crystal; symmetry; system; theory; remark; vacuum work function [eV]
Fe2Ge; -; film with its surfaces parallel to the (10-10) planes, film thickness ~11 Å; PBEsol; -; 4.76
MgScHfFe; P4mm; (110) surface, 6.5 Å film; HSE12+SOC; -; 3.83
IrGe(1 1 0); Pnma, No. 62; thickness t = 4.5 Å; PBEsol; -; 4.82
Fe3Ge; Fm-3m; (110) surface, 8.0 Å film; r2SCAN; -; 4.62
ScZr2N3; -; (10-10) film, about 11 Å thick ({211} on the underlying cubic axes), with C for the outermost N; BEEF-vdW; -; 4.14
Zn3Au4Y(10-10); R-3m, No. 166; thickness t = 3.8 Å; LDA; -; 4.56
Al3Ga2PtSc3(10-10); P-62m, No. 189; thickness t = 11.5 Å; r2SCAN; -; 3.74
Nb2Ti2CN3(1 1 0); P4mm, No. 99; thickness t = 8.7 Å; r2SCAN+rVV10; -; 3.12
Cr2B (dichromium boride); -; film with its surfaces parallel to the (010) planes, approx. thickness 7 Å, Fe instead of the outermost Cr; PBEsol; -; 4.39
AlWNbTi(1 1 0); P4mm, No. 99; thickness t = 6.9 Å; r2SCAN; -; 4.67
SnNbTiHf(1 1 0); P4mm, No. 99; thickness t = 7.4 Å; r2SCAN; -; 4.37
Cu2AgPt(1 0 0); I4/mmm, No. 139; thickness t = 6.0 Å; HSE06; -; 4.75
BiGa4In; -; film with its surfaces parallel to the (11-20) planes, film thickness ~7 Å; LDA; -; 4.26
Pd3Pt4Sb(1 0 0); I4/mmm, No. 139; thickness t = 9.9 Å; HSE12s; -; 5.14
Mo3WTa2N4(1 1 0); P4mm, No. 99; thickness t = 4.2 Å; PBEsol; -; 3.77
Ti6O(0 1 0); Cmmm, No. 65; thickness t = 8.1 Å; PBEsol; -; 3.56
MoIr; -; (110) film, about 10 Å thick ({100} on the underlying cubic axes), with Rh for the outermost Ir; vdW-DF; -; 4.13
Pt2Ti(0 1 0); Immm, No. 71; thickness t = 11.3 Å; r2SCAN; -; 4.53
AlLa3Mg(0 0 1); Cmcm, No. 63; thickness t = 5.4 Å; PBEsol; -; 3.17
AlW5Ta6(0 0 1); Immm, No. 71; thickness t = 13.6 Å; r2SCAN+rVV10; -; 5.12
Ru2SrO6(10-11); P63/mcm, No. 193; thickness t = 8.3 Å; PBEsol; -; 4.75
V3C; Pmmn; (100) surface, 10.4 Å film; r2SCAN+D3(BJ); -; 4.72
Mg2AuAg; -; (110) film, about 9 Å thick; rev-vdW-DF2; -; 4.27
Ni2PtFe3(1 0 0); Pmma, No. 51; thickness t = 5.5 Å; PBEsol; -; 4.94
Ba2N (dibarium nitride); R-3m, No. 166; (10-11) face, thickness t = 6.7 Å; SOGGA; -; 2.10
Ta4CS5(1 0 0); C2/m, No. 12; thickness t = 21.9 Å; MS1; doubtful; 4.06
MoTa2S5Se; -; neutral Ta monovacancy (V(Ta)) in a sheet, 36-atom host supercell; GAM; doubtful; 5.61
Al3CuAu2Hf3(10-10); P-62m, No. 189; thickness t = 11.6 Å; r2SCAN; -; 4.06
Pd3ZrSc2(1 1 0); P4/mmm, No. 123; thickness t = 4.6 Å; PBEsol; -; 3.56
Al4Y5La(1 0 1); P4/mmm, No. 123; thickness t = 10.5 Å; HSE12; -; 3.51
AlInSc4; -; film with its surfaces parallel to the (11-20) planes, approx. thickness 7 Å, Ga instead of the outermost Al; HSE06; doubtful: this k-mesh is coarse for a metal; 3.89
NiTe; R3m; (11-20) surface, 15.5 Å film; HSE06; -; 4.84